compound  symmetry  system  theory  remark  result
skippenite (Bi$_2$Se$_2$Te)  R-3m  nanosheet, 3-layer stack  MACE-MPA-0+D3(BJ) (machine-learned potential)  -  cleavage energy E$_{cl}$ 0.39 J/m^2
alpha-sodium ferrite  -  As$_\text{O}$ center, 1 of 14 replaced  DFT (PBE)  not the ground state  density of states within about 0.4 eV of the Fermi energy 0.387 states/eV per atom; DOS spin polarization near E$_F$ -45.02 %; M$_{tot}$ per cell 29.99 μ_B; largest single-site spin moment (m$_{max}$) 3.730 μ_B
InGa2P3  P63mc  (10-10) surface, 6.8 Å film  DFT (r2SCAN)  -  surface energy σ 0.66 J/m^2
O3-sodium cobalt oxide  R-3m  (11-20) slab, 10.1 Å thick film  DFT (r2SCAN)  -  CBM depth below vacuum 3.11 eV
chalcopyrite copper gallium diselenide  I-42d  (1 1 0) slab, 7.8 Å thick film  DFT (PBE)  doubtful: it includes the strain energy of another functional's geometry  surface energy σ 0.29 J/m^2
ZnSnO$_3$ (zinc metastannate)  C2/m  N$_\text{O}$ center (next to 2 Sn and 1 Zn), 16.7% N-doped  DFT (PBEsol)  -  lattice parameter a 12.86 Å; b 3.260 Å; length of lattice vector c 6.112 Å; mean dopant–neighbour distance over the 3 closest atoms 2.036 Å; relative change in mean atomic volume 1.893 %
NbCo$_2$Ni  P4/mmm  -  DFT (PBEsol)  -  formation energy per atom -0.22 eV per atom
calcite-type aluminum orthoborate  -  Ge$_\text{B}$ center, 1 of 8 replaced  MACE-MPA-0 (machine-learned potential)  -  energy of substitution 4.00 eV